First-principles data

r2SCAN gives LiTl2FeF6 [Fm-3m] a lattice constant a of 8.238 angstrom. Measurements on it find a = 8.329 Å (cubic elpasolite, high-pressure form). r2SCAN predicts that NiCuZnAl [F-43m] has a lattice constant a of 5.791 angstrom, a mass density of 7.339 g/cm^3, an average distance from each atom to its closest neighbor of 2.508 angstrom and a minimum atomic pair distance r_min of 2.508 angstrom. r2SCAN gives Sn(Sb) in Li2BiSbTe4 [P2/m] (sublattice concentration 1/4) a lattice constant a of 7.532 angstrom, a b-axis lattice constant of 4.363 angstrom, a c-axis lattice parameter of 7.542 angstrom, an average distance from the dopant site to its 6 nearest neighbors of 3.112 angstrom and an atomic volume change ΔΩ/Ω0 of -0.399 %. r2SCAN predicts that Bi substituting for Ta in NaBa3TaO6 [R-3c] (1 in 4) has a lattice constant a of 10.33 angstrom, a c-axis lattice parameter of 11.98 angstrom, an average distance from the dopant site to its 6 nearest neighbors of 2.127 angstrom and an atomic volume change ΔΩ/Ω0 of 1.070 %.